Within ωB97X-D3(BJ), the reactant complex of the gas-phase reaction MoO2Br2 + Si(OH)3(Si(OH)3) → Mo(OSi(OH)3)2Br2 (singlet; second reactant: a molecular model of an oxygen vacancy, which is an Si-Si bond; surface modeled: silica) is found to have a distance between the two Si atoms of the breaking bond of 2.33 Å, a Si–Si Mayer bond order (breaking bond) of 0.87, a Si–O distance for the shorter bond formed in the reaction of 3.06 Å, a Mayer BO of the shorter Si-O bond created by the reaction of 0.00, an internuclear distance R(Si–O) for the longer bond formed on going from reactants to products of 3.58 Å and a Si-O Mayer index, longer of the reaction's new bonds of 0.00. the second intermediate in the aqueous cleavage of the Si-Si bond of Si(OH)2F-SiH3 (a cluster model of silicon) by OH⁻ (3 further explicit waters, etchant at 1 mol/L, associative path; at this point: with the bond broken and a new group on the center) was studied in B3LYP-D4/C-PCM, where its distance between the central Si and the leaving Si equals 4.186 Å. Within B3LYP-D4/C-PCM, the second transition state in the aqueous oxidation of the Si-Si bond of SiH2(OH)-SiH2CH3 (a cluster model of carbon-doped silicon) by H2O2 (3 further explicit waters, etchant at 1 mol/L, multistep oxidation; at this point: Si-O forms, Si-Si breaks, O-O breaks and H transfer) is found to have a distance between the central Si and the leaving Si of 2.417 Å and a magnitude of the imaginary vibrational frequency of 468 cm^-1. Within B3LYP-D4/C-PCM, aqueous SiH-Si at a corner of a ten-atom cage cut from silicon and capped with H, as on a (111) face (initial state, bond at the dash not yet attacked) is found to have a distance between the central Si and the leaving Si of 2.347 Å. aqueous SiH2-Si on an edge of a ten-atom cage cut from silicon and capped with H, as on a (100) face (initial state, bond at the dash not yet attacked) was studied in B3LYP-D4/C-PCM, where its distance between the central Si and the leaving Si equals 2.347 Å. the second intermediate in the aqueous cleavage of the Si-Si bond of SiH3-SiH3 (a cluster model of silicon) by F⁻ (3 further explicit waters, etchant at 1 mol/L, associative path; at this point: with the bond broken and a new group on the center) was studied in B3LYP-D4/C-PCM, where its distance between the central Si and the leaving Si equals 3.552 Å, its d(Si–F) of the new bond equals 1.648 Å and its angle between the newly bound group and the leaving group at the reaction center equals 162 deg. Within B3LYP-D4/C-PCM, the first transition state in the aqueous oxidation of the Si-Si bond of SiH2(OH)-Si(SiH3)2GeH3 (a cluster model of SiGe) by peracetic acid (3 further explicit waters, etchant at 1 mol/L, multistep oxidation; at this point: Si-O forms and H transfer) is found to have a distance between the central Si and the leaving Si of 2.374 Å, a magnitude of the imaginary vibrational frequency of 103 cm^-1, a silicon–oxygen separation along the forming bond of 1.922 Å and an angle between the incoming and leaving groups at the reaction center of 91 deg. Within B3LYP-D4/C-PCM, the intermediate in the aqueous oxidation of the Si-Si bond of Si(OSiH3)2(SiH3)-SiH3 (a cluster model of silicon under its native oxide) by peracetic acid (3 further explicit waters, etchant at 1 mol/L, multistep oxidation; at this point: adduct) is found to have a distance between the central Si and the leaving Si of 2.350 Å. Within ωB97X-D3(BJ), the TS of the oxidative addition Ir(CH2CHCH2)(CO)3(g) + Si2H6(g) → Ir(CH2CHCH2)(SiH3)2(CO)3(g) (on the S = 0 spin surface) is found to have a silicon–silicon separation in the breaking bond of 2.38 Å, a Si-Si Mayer bond order (breaking bond) of 0.90, a Ir-Si distance (shorter forming bond) of 2.87 Å, a Ir-Si Mayer bond order (shorter forming bond) of 0.18, a Ir-Si distance (longer forming bond) of 2.94 Å and a Ir-Si Mayer bond order (longer forming bond) of 0.15. Within ωB97X-D3(BJ), the TS of the oxidative addition Rh(CH2CHCH2)(CO)2(g) + Si2H6(g) → Rh(CH2CHCH2)(SiH3)2(CO)2(g) (on the S = 0 spin surface) is found to have a silicon–silicon separation in the breaking bond of 2.38 Å, a Si-Si Mayer bond order (breaking bond) of 0.86, a Rh-Si distance (shorter forming bond) of 2.83 Å, a Rh-Si Mayer bond order (shorter forming bond) of 0.22, a Rh-Si distance (longer forming bond) of 2.90 Å and a Rh-Si Mayer bond order (longer forming bond) of 0.19. the fourth transition state in the aqueous cleavage of the Si-Si bond of SiH3-SiH3 (a cluster model of silicon) by F⁻ (3 further explicit waters, etchant at 1 mol/L, associative path; at this point: H transfer) was studied in B3LYP-D4/C-PCM, where its distance between the central Si and the leaving Si equals 4.245 Å and its magnitude of the imaginary vibrational frequency equals 1104 cm^-1. the first transition state in the aqueous cleavage of the Si-Si bond of SiH(OH)-SiH2 in the ring SiH(OH)(SiH2)4 (a cluster model of amorphous silicon) by water (3 further explicit waters, in pure water, direct path with no adduct; at this point: Si-O forms, Si-Si breaks and H transfer) was studied in B3LYP-D4/C-PCM, where its distance between the central Si and the leaving Si equals 3.067 Å, its magnitude of the imaginary vibrational frequency equals 88 cm^-1, its silicon–oxygen separation along the forming bond equals 1.729 Å and its angle between the incoming and leaving groups at the reaction center equals 177 deg.